Q: What does HSEsol give for orthorhombic YInMn2O7 (yttrium indium manganese oxide) (Imma)?
A: The calculated band gap is 2.73 eV.

Q: What does PET-OMat-S (machine-learned potential) give for Sr2CuSb (Fm-3m) (on the lattice of Sr2AuSb)?
A: The longitudinal speed of sound in a polycrystal is 3.387 km/s, the transverse speed of sound in a polycrystal is 1.945 km/s and the elastic Debye temperature is 204.5 K.

Task: estimate the PBEsol result for tetragonal Ba2Mg2As2O (I4/mmm) (remark: doubtful: the gap is so narrow that the bands may be inverted).
Answer: hole mass (harmonic mean over directions) 0.363 m_e

Q: What does r2SCAN+D4 give for KO4Cl (P42/nmc) (remark: doubtful: it includes the strain energy of another functional's geometry)?
A: The formation energy is -0.76 eV per atom.
When KO4Cl (Pnma) is measured, the formation enthalpy is -432.8 kJ/mol (298.15 K).

Task: estimate the HSE06 result for A15 Cr3Rh ([110]–[001] shear strain: +3%).
Answer: density of states within about 0.2 eV of the Fermi level 0.811 states/eV per atom, energy relative to the unstrained cell 1.687 meV/atom and shear stress 1.687 GPa

Q: What does LDA give for Sr2C3 (Pnnm) (remark: doubtful)?
A: The hole mass (harmonic mean over directions) is 1.550 m_e.

Task: estimate the PET-OMat-S (machine-learned potential) result for monoclinic Na4MgSi2Se6 (C2) (uniaxially strained by -2% along [100]).
Answer: energy relative to the unstrained cell 1.615 meV/atom and uniaxial stress, positive in tension -1.060 GPa

Task: estimate the r2SCAN result for YIr2In (P63/mmc) (+3% uniaxial strain along [1-100]) (remark: doubtful: the average over energy may be far from the value at the Fermi level itself, and can even change the other way).
Answer: density of states within about 0.2 eV of the Fermi level 0.973 states/eV per atom

Q: What does HSE06 give for VN4 (P-1) (remark: not the ground state; doubtful)?
A: The formation energy is 0.14 eV per atom.

Q: What does MACE-MPA-0 (machine-learned potential) give for Co2PtNi9 (P4/mmm) (remark: without LO-TO splitting)?
A: The highest zone-center phonon is 257 cm⁻¹.

Q: What does PBEsol give for hexagonal RhPdAs (rhodium palladium arsenide) (P-62m) (uniaxially strained by -2% along [0001])?
A: The calculated band gap is 0.00 eV.

Task: estimate the PBEsol result for orthorhombic CaVS3 (calcium vanadium sulfide) (Pnma).
Answer: magnetic moment 0.18 μB per atom

Q: What does PET-MAD-S 1.6+D3(BJ) (machine-learned potential) give for trigonal Fr2ZrH6 (francium zirconium hydride) (P-3m1) (remark: without LO-TO splitting)?
A: The highest zone-center phonon is 1547 cm⁻¹.

Q: What does MACE-MPA-0 (machine-learned potential) give for tetragonal Tl2CdSiS4 (I-42m)?
A: The lowest optical phonon at the zone centre (negative if imaginary) is 10.64 cm⁻¹.

Q: What does r2SCAN give for rhombohedral InGa6N7 (indium gallium nitride) (R3m) (uniaxially strained by -1.5% along [1-100])?
A: The lattice constant a is 3.201 Å, the lattice constant c is 55.85 Å, the density is 6.281 g/cm³, the mean distance to the nearest neighbour is 1.953 Å, the shortest distance from Ga to its first shell of neighbours is 1.920 Å and the longest distance from Ga to its first shell of neighbours is 1.970 Å.

Q: What does HSE06 give for tetragonal PbMn4Se2Te3 (I-4m2)?
A: The magnetic moment is 2.00 μB per atom.

Q: What does r2SCAN+D3(BJ) give for Cl (P21/c) (remark: doubtful)?
A: The lattice constant a is 3.862 Å, the lattice constant b is 3.980 Å, the lattice constant c is 7.824 Å, the mean distance to the nearest neighbour is 2.001 Å and the shortest distance from Cl to another atom is 2.001 Å.

Task: estimate the BEEF-vdW result for Au7Si2 (P-3m1).
Answer: volume 18.2 Å³ per atom

Q: What does N12 give for AuAlO2 (I-42d)?
A: The density of states within about 0.2 eV of the Fermi level is 0.403 states/eV per atom.

Task: estimate the PBEsol result for tetragonal Na2FeSnSe4 (sodium iron tin selenide) (I-4) (remark: not the ground state).
Answer: largest spin moment on one atom 3.138 μB

Q: What does WC give for monoclinic TiPd2Ag4 intermetallic (C2/m) (P = 5 GPa)?
A: The density of states within about 0.2 eV of the Fermi level is 0.470 states/eV per atom.

Task: estimate the HSE06 result for tetragonal IrPtNi3Al5 intermetallic (P4mm) (+2.4% biaxial strain in (001), no Poisson relaxation).
Answer: calculated band gap 0.00 eV

Q: What does r2SCAN+rVV10 give for rhombohedral MnPt2Al4 intermetallic (R-3m)?
A: The magnetic moment is 0.52 μB per atom.

Task: estimate the DD-RSH-CAM result for ScCsSe2O8 (P-3m1).
Answer: onset of strong absorption (10 per μm) 9.372 eV, reflectance at 589 nm 4.298 %, refractive index at 589 nm 1.523, extinction coefficient at 589 nm 0.000, refractive index at 193 nm 1.626 and extinction coefficient at 193 nm 0.000